When the 99Ru Mössbauer spectrum of Rh4RuZr5 (space group P4/mmm, No. 123) is calculated with r²SCAN, the Ru IS vs. Ru metal is -0.02 mm/s, the quadrupole coupling eQV_zz at the Ru site is 0.13 mm/s, the zz component of the Ru electric-field-gradient tensor in its principal axis system is 1.72 ×10²¹ V/m² and the η of the EFG at Ru is 0.00.

We ran r²SCAN on the 99Ru Mössbauer spectrum of PdIr2RuLa6 (space group R3, No. 146) and found that its Ru IS vs. Ru metal is 0.22 mm/s, its quadrupole coupling eQV_zz at the Ru site is -0.39 mm/s, its zz component of the Ru electric-field-gradient tensor in its principal axis system is -5.02 ×10²¹ V/m² and its η of the EFG at Ru is 0.00.

When the 99Ru Mössbauer spectrum of Ru2CoHfC (space group P4/mmm, No. 123) is calculated with r²SCAN, the Ru IS vs. Ru metal is -0.27 mm/s, the quadrupole coupling eQV_zz at the Ru site is -0.35 mm/s, the zz component of the Ru electric-field-gradient tensor in its principal axis system is -4.49 ×10²¹ V/m² and the η of the EFG at Ru is 0.52.

When the 99Ru Mössbauer spectrum of RuScSb (space group P-62m, No. 189) is calculated with r²SCAN, the Ru IS vs. Ru metal is -0.58 mm/s, the quadrupole coupling eQV_zz at the Ru site is -0.11 mm/s, the zz component of the Ru electric-field-gradient tensor in its principal axis system is -1.37 ×10²¹ V/m² and the η of the EFG at Ru is 0.65.

When the 99Ru Mössbauer spectrum of Au2RuSc3 (space group P4/mmm, No. 123) is calculated with r²SCAN, the Ru IS vs. Ru metal is -0.09 mm/s, the quadrupole coupling eQV_zz at the Ru site is 0.44 mm/s, the zz component of the Ru electric-field-gradient tensor in its principal axis system is 5.68 ×10²¹ V/m² and the η of the EFG at Ru is 0.00.

When the 99Ru Mössbauer spectrum of Zn5RuNi2Mg2 (space group P4/mbm, No. 127) is calculated with r²SCAN, the Ru IS vs. Ru metal is -0.65 mm/s, the quadrupole coupling eQV_zz at the Ru site is 0.31 mm/s, the zz component of the Ru electric-field-gradient tensor in its principal axis system is 3.96 ×10²¹ V/m² and the η of the EFG at Ru is 0.00.

When the 99Ru Mössbauer spectrum of Ru2Sc3Y2 (space group C2/m, No. 12) is calculated with r²SCAN, the Ru IS vs. Ru metal is 0.27 mm/s, the quadrupole coupling eQV_zz at the Ru site is 0.43 mm/s, the zz component of the Ru electric-field-gradient tensor in its principal axis system is 5.50 ×10²¹ V/m² and the η of the EFG at Ru is 0.18.

When the 99Ru Mössbauer spectrum of PtRuNb14 (space group Cmmm, No. 65) is calculated with r²SCAN, the Ru IS vs. Ru metal is 0.05 mm/s, the quadrupole coupling eQV_zz at the Ru site is 0.96 mm/s, the zz component of the Ru electric-field-gradient tensor in its principal axis system is 12.4 ×10²¹ V/m² and the η of the EFG at Ru is 0.33.

When the 99Ru Mössbauer spectrum of HfRu2IrB (space group P4/mmm) is calculated with r²SCAN, the Ru IS vs. Ru metal is -0.29 mm/s, the quadrupole coupling eQV_zz at the Ru site is 0.34 mm/s, the zz component of the Ru electric-field-gradient tensor in its principal axis system is 4.35 ×10²¹ V/m² and the η of the EFG at Ru is 0.82.

We ran r²SCAN on the 99Ru Mössbauer spectrum of Ru2CaSrGe2 (space group P4mm, No. 99) and found that its Ru IS vs. Ru metal is -0.47 mm/s, its quadrupole coupling eQV_zz at the Ru site is 0.58 mm/s, its zz component of the Ru electric-field-gradient tensor in its principal axis system is 7.54 ×10²¹ V/m² and its η of the EFG at Ru is 0.00.

When the 99Ru Mössbauer spectrum of Cu3RuLa4 (space group P4/mmm, No. 123) is calculated with r²SCAN, the Ru IS vs. Ru metal is -0.03 mm/s, the quadrupole coupling eQV_zz at the Ru site is 0.12 mm/s, the zz component of the Ru electric-field-gradient tensor in its principal axis system is 1.59 ×10²¹ V/m² and the η of the EFG at Ru is 0.00.

We ran r²SCAN on the 99Ru Mössbauer spectrum of La5Ru2Ge (space group I4/mcm) and found that its Ru IS vs. Ru metal is 0.19 mm/s, its quadrupole coupling eQV_zz at the Ru site is -0.37 mm/s, its zz component of the Ru electric-field-gradient tensor in its principal axis system is -4.78 ×10²¹ V/m² and its η of the EFG at Ru is 0.23.